* clean Si(001)-2×1, reaction Si2Cl6(g) → Si2Cl5* + Cl* (dissociative adsorption; the two halves go to the two atoms of one dimer) at whichever two nearby dimer atoms give the lowest path (bare Si and bare Si), 2.36 nm² cell: transition-state theory on r2SCAN+rVV10 (remark: this method missed its lab check on barriers; a lower path may exist) log10 k (s⁻¹) for barrier crossing from the adsorbed state, 800 °C 10.6, log10 k (s⁻¹) for barrier crossing from the adsorbed state, 1000 °C 10.8
* otherwise H-covered Si(001) with a (2×1) reconstruction, reaction SiH4(g) → SiH3* + H* (dissociative adsorption; SiH3 goes to the Ge atom and H to the Si atom) at the two atoms of one dimer (bare Si and bare Ge), 2.36 nm² simulation cell: transition-state theory on rev-vdW-DF2//r2SCAN+rVV10 (remark: r2SCAN+rVV10 missed its lab check on barriers) log10 k (s⁻¹) for barrier crossing from the adsorbed state, 800 °C 10.4